We ran HSE06 (relaxed in HSE06) on self-trapped holes (a peroxide at charge +2) in amorphous In-Ga-Zn oxide (In:Ga:Zn = 1:4:1) (EF at the bottom of the conduction band, pristine film as reference) (remark: a learned potential made the glass; not checked against measurements, and a related check on crystals missed) and found that its standard deviation of the site-resolved formation energy at the valence band maximum (q = +2) is 0.46 eV.